First-principles data

Formula; Symmetry; Functional; Remark; Result; lab value
tetragonal HfSi5N8; I-4; PET-OMAD-S (machine-learned potential); doubtful: the cell is unstable against strain in DFT; "stiffness matrix element C11 264.1 GPa; stiffness matrix element C12 266.6 GPa; stiffness matrix element C13 179.4 GPa; stiffness matrix element C33 275.4 GPa; stiffness matrix element C44 125.6 GPa"; -
tetragonal Cu2AuIn; P4/mmm; AM05; -; "average DOS within approximately ±0.2 eV of the Fermi level 0.283 states/eV per atom; mean magnitude of the group velocity on the Fermi surface 11.28 10⁵ m/s"; -
tetragonal ordered Cs0.5Rb1.5S; P-4m2; r²SCAN; -; "hole effective mass (harmonic mean over directions) 2.380 m_0; Hill-averaged shear modulus GH 6.79 GPa; aggregate Young's modulus Y (VRH) 17.98 GPa; stiffness matrix element C11 25.75 GPa; stiffness matrix element C12 14.13 GPa"; -
monoclinic ordered Na2AuI2.5Cl0.5; C2/m; HSE; -; volume 31.3 Å³ per atom; -
Ga7As6Sb; R3m; BEEF-vdW; -; calculated Eg 0.00 eV; -
orthorhombic La6Zn4CdSi; Cmmm; vdW-DF-cx; -; average DOS within approximately ±0.4 eV of the Fermi level 0.888 states/eV per atom; -
monoclinic PbGe7SeTe7; Cm; r²SCAN; -; calculated lowest direct band-gap energy E_dir 0.548 eV; -
tetragonal sodium hydrosulfide (NaHS); P4/nmm; RPA@r2SCAN; -; formation enthalpy -0.87 eV atom⁻¹; NaHS (II, R-3m): formation enthalpy = -56.5 kcal/mol